Computed values

## Ti4PdS8 [C2/m]
r2SCAN results
DOS within ~0.4 eV of EF: 0.334 states/eV per atom

## Ge1 Ir1 La2, (100) film, about 11 Å thick (on the ordered crystal's own axes), with Y for the outermost La
rVV10 results
DOS within ~0.2 eV of EF: 1.006 states/eV per atom